crystal & space group & functional & ΔE$_{f}$ [eV/atom] \\
\hline
NiMn$_{2}$TiO$_{6}$ & R3, no. 146 & r²SCAN+rVV10 & -2.31 \\